Calculated properties

At the LDA + Kubo-Greenwood on PBEsol geometries level, randomly placed Lu vacancies in LuSi (Cmcm) (6.2 per 100 lattice sites, or 12% of the Lu sites, atoms at rest, averaged over directions) (remark: not checked against measurements) shows a residual (zero-temperature) resistivity of 130 μΩ·cm and a residual resistivity per unit defect concentration of 21 μΩ cm per % of sites.
At the LDA + Kubo-Greenwood on PBEsol geometries level, O atoms dispersed at random in the lattice interstices of IrAl (Pm$\bar{3}$m) (concentration of 11.8 per 100 host sites, no thermal vibrations, isotropic average) (remark: not checked against measurements; spin-orbit coupling, which is left out, would probably raise it; a cell changed shape, which a film might not allow; not fully relaxed) shows a residual (zero-temperature) resistivity of 221 μΩ·cm and a residual resistivity per unit defect concentration of 19 μΩ cm per % of sites.
According to r2SCAN + Kubo-Greenwood on PBEsol geometries, random vacancies on the Pt sublattice of PtAl (P2$_{1}$3) (mean over directions with stationary atoms, defect-to-lattice-site ratio 6.2:100, or 12% of the platinum positions) (remark: not checked against measurements; the host has few or slow carriers, so it may be off severalfold; spin-orbit coupling, which is left out, would probably raise it) has a residual (zero-temperature) resistivity of 130 μΩ·cm and a residual resistivity per unit defect concentration of 21 μΩ cm per % of sites.
According to LDA + Kubo-Greenwood on PBEsol geometries, randomly placed interstitial N atoms in Ir (Fm-3m) (12.0 per 100 lattice sites, atoms at rest, averaged over directions) (remark: not checked against measurements) has a residual (zero-temperature) resistivity of 46.2 μΩ·cm and a residual resistivity per unit defect concentration of 3.8 μΩ cm per % of sites.
According to LDA + Kubo-Greenwood on PBEsol geometries, antisite mixing between the sublattices of Rh$_{2}$Si (Pnma) (long-range order parameter S = 0.74, with 1 fully ordered and 0 fully disordered, static lattice, directionally averaged) (remark: not checked against measurements; the perfect host distorts too) has a residual (zero-temperature) resistivity of 144 μΩ·cm.
According to r2SCAN + Kubo-Greenwood on PBEsol geometries, random vacancies on the Nb sublattice of Al$_{3}$Nb (I4/mmm) (tetragonal D022, Nb-site defect fraction 25%, equivalent to 6.2 in every 100 lattice sites, static atoms, orientationally averaged) (remark: not checked against measurements; the true value may be far higher, owing to localization; the host has few or slow carriers, so it may be off severalfold) has a residual (zero-temperature) resistivity of 357 μΩ·cm and a residual resistivity per unit defect concentration of 57 μΩ cm per % of sites.
At the PBEsol + Kubo-Greenwood level, antisite mixing between the sublattices of TiSi$_{2}$ (Cmcm) (long-range order parameter S = 0.50, with 1 fully ordered and 0 fully disordered, static lattice, directionally averaged) (remark: not checked against measurements; the lattice partly rebuilt itself on relaxing; a cell changed shape, which a film might not allow) shows a residual (zero-temperature) resistivity of 152 μΩ·cm.
At the LDA + Kubo-Greenwood on PBEsol geometries level, H atoms dispersed at random in the lattice interstices of Rh (Fm$\bar{3}$m) (concentration of 2.9 per 100 host sites, no thermal vibrations, isotropic average) (remark: not checked against measurements; the extrapolation to zero broadening is over 20% unsure; unreliable and perhaps mostly an artifact, as the method gives even the perfect crystal a sizable resistivity) shows a residual (zero-temperature) resistivity of 0.85 μΩ·cm and a residual resistivity per unit defect concentration of 0.29 μΩ cm per % of sites.
At the LDA + Kubo-Greenwood on PBEsol geometries level, amorphous solid Ir$_{65}$P$_{35}$ (simulated melt quench, clamped nuclei) (remark: the same calculation in r2SCAN missed its lab check on glasses; a learned potential made the glass) shows a ρ(T → 0) of 190 μΩ·cm.
At the LDA + Kubo-Greenwood on PBEsol geometries level, amorphous Cu80P20 (melt-quenched, atoms at rest) (remark: the same calculation in r2SCAN missed its lab check on glasses; a learned potential made the glass) shows a ρ(T → 0) of 141 μΩ·cm.
According to PBEsol + Kubo-Greenwood, antisite mixing between the sublattices of RuAl (Pm$\bar{3}$m) (long-range order parameter S = 0.75, with 1 fully ordered and 0 fully disordered, static lattice, directionally averaged) (remark: not checked against measurements; run without spin, though such a defect may be magnetic) has a residual (zero-temperature) resistivity of 158 μΩ·cm.
At the PBEsol + Kubo-Greenwood level, a random distribution of Si on the Ni sublattice of NiSi (Pnma) (mean over directions with stationary atoms, defect-to-lattice-site ratio 12.0:100, or 24% of the nickel positions) (remark: not checked against measurements; many defects may have changed form on relaxing; a cell changed shape, which a film might not allow) shows a residual (zero-temperature) resistivity of 82.3 μΩ·cm and a residual resistivity per unit defect concentration of 6.9 μΩ cm per % of sites.
At the LDA + Kubo-Greenwood on PBEsol geometries level, amorphous solid Mo$_{3}$Si (simulated melt quench, clamped nuclei) (remark: the same calculation in r2SCAN missed its lab check on glasses; not fully relaxed; a learned potential made the glass) shows a ρ(T → 0) of 131 μΩ·cm.
At the PBEsol + Kubo-Greenwood level, randomly placed interstitial H atoms in CuAl2 (I4/mcm) (11.9 per 100 lattice sites, atoms at rest, averaged over directions) (remark: not checked against measurements) shows a residual (zero-temperature) resistivity of 20.3 μΩ·cm and a residual resistivity per unit defect concentration of 1.7 μΩ cm per % of sites.
At the r2SCAN + Kubo-Greenwood on PBEsol geometries level, N atoms dispersed at random in the lattice interstices of WSi$_{2}$ (I4/mmm) (concentration of 12.2 per 100 host sites, no thermal vibrations, isotropic average) (remark: not checked against measurements; the true value may be far higher, owing to localization; the host has few or slow carriers, so it may be off severalfold; a cell changed shape, which a film might not allow) shows a residual (zero-temperature) resistivity of 551 μΩ·cm and a residual resistivity per unit defect concentration of 45 μΩ cm per % of sites.
According to LDA + Kubo-Greenwood on PBEsol geometries, antisite mixing between the sublattices of OsAl (Pm$\bar{3}$m) (long-range order parameter S = 0.75, with 1 fully ordered and 0 fully disordered, static lattice, directionally averaged) (remark: not checked against measurements; run without spin, though such a defect may be magnetic; spin-orbit coupling, which is left out, would probably raise it) has a residual (zero-temperature) resistivity of 142 μΩ·cm.
At the PBEsol + Kubo-Greenwood level, randomly placed Al atoms on Ta sites in Ta2N (P-3m1) (6.1 per 100 lattice sites, or 9% of the Ta sites, atoms at rest, averaged over directions) (remark: not checked against measurements) shows a residual (zero-temperature) resistivity of 49.6 μΩ·cm and a residual resistivity per unit defect concentration of 8.2 μΩ cm per % of sites.
At the PBEsol + Kubo-Greenwood level, a random distribution of P on the Ta sublattice of Ta (Im$\bar{3}$m) (concentration of 6.0 per 100 host sites, no thermal vibrations, isotropic average) (remark: not checked against measurements) shows a residual (zero-temperature) resistivity of 43.0 μΩ·cm and a residual resistivity per unit defect concentration of 7.2 μΩ cm per % of sites.
According to LDA + Kubo-Greenwood on PBEsol geometries, random vacancies on the N sublattice of HfN (Fm$\bar{3}$m) (mean over directions with stationary atoms, defect-to-lattice-site ratio 5.8:100, or 12% of the nitrogen positions) (remark: not checked against measurements) has a residual (zero-temperature) resistivity of 66.8 μΩ·cm and a residual resistivity per unit defect concentration of 12 μΩ cm per % of sites.
According to LDA + Kubo-Greenwood on PBEsol geometries, randomly placed Al vacancies in Al3Ti (I4/mmm) (D022 structure, 3.1 per 100 lattice sites, or 4% of the Al sites, atoms at rest, averaged over directions) (remark: not checked against measurements) has a residual (zero-temperature) resistivity of 67.9 μΩ·cm and a residual resistivity per unit defect concentration of 22 μΩ cm per % of sites.
According to r2SCAN + Kubo-Greenwood on PBEsol geometries, B atoms dispersed at random in the lattice interstices of Cu (Fm$\bar{3}$m) (concentration of 2.9 per 100 host sites, no thermal vibrations, isotropic average) (remark: not checked against measurements) has a residual (zero-temperature) resistivity of 12.4 μΩ·cm and a residual resistivity per unit defect concentration of 4.3 μΩ cm per % of sites.
At the LDA + Kubo-Greenwood on PBEsol geometries level, randomly placed Al vacancies in RhAl (Pm-3m) (2.8 per 100 lattice sites, or 6% of the Al sites, atoms at rest, averaged over directions) (remark: not checked against measurements; the extrapolation to zero broadening is over 20% unsure) shows a residual (zero-temperature) resistivity of 11.4 μΩ·cm and a residual resistivity per unit defect concentration of 4.0 μΩ cm per % of sites.
According to r2SCAN + Kubo-Greenwood on PBEsol geometries, a random distribution of H on the C sublattice of TaC (Fm$\bar{3}$m) (mean over directions with stationary atoms, defect-to-lattice-site ratio 5.8:100, or 12% of the carbon positions) (remark: not checked against measurements) has a residual (zero-temperature) resistivity of 68.2 μΩ·cm and a residual resistivity per unit defect concentration of 12 μΩ cm per % of sites.
At the r2SCAN + Kubo-Greenwood on PBEsol geometries level, a random distribution of Al on the Zr sublattice of ZrAl (Cmcm) (mean over directions with stationary atoms, defect-to-lattice-site ratio 6.2:100, or 12% of the zirconium positions) (remark: not checked against measurements) shows a residual (zero-temperature) resistivity of 139 μΩ·cm and a residual resistivity per unit defect concentration of 22 μΩ cm per % of sites.